First-principles data

| formula | symmetry | system | functional | result |
|---|---|---|---|---|
| Ge6Se5Te | C2/m | at 4 GPa | DFT-r2SCAN | longest distance from Ge to its first shell of neighbours 2.878 Å; change in volume -7.991 % |
| Cu4SiGeTe6 | Cm | -0.8% biaxial strain in the (100) plane | DFT-r2SCAN | longest distance from Ge to its first shell of neighbours 2.741 Å; strain normal to the (100) plane 0.519 % |